DFT results

## bare Mo(110), Si atom (bonded to 3 H and N, and to 2 Mo of the surface) of intact adsorbed trisilylamine, coverage 0.89 per nm²
RPBE ΔSCF on r2SCAN+rVV10 geometries results
remark: not checked against measurements; partly dissociated, with a bond stretched by over 18%; at best metastable, as a reacted form is lower
Si 2p3/2 core-level shift (CLS) referenced to Si coordinated by 3 H and N in gas-phase SiH3(NSi2H6), aligned to the vacuum level by adding the adsorbate-free surface's work function: -2.18 eV